## bare Ru(0001), surface Ru atom (bonded to 9 Ru, and to Cl of the adsorbate; level with the adsorbate-free surface's top heavy atom; one of 4 alike) beside intact adsorbed HfCp2Cl2, coverage 0.99 per nm²
RPBE ΔSCF on r2SCAN+rVV10 geometries results
remark: its lab check passed, but had no case like this; at best metastable, as a reacted form is lower
Ru 3d5/2 binding energy (referenced to the Fermi level, calibrated to one measured line): 279.72 eV
Ru 3d5/2 core-level shift with respect to the substrate line: -0.27 eV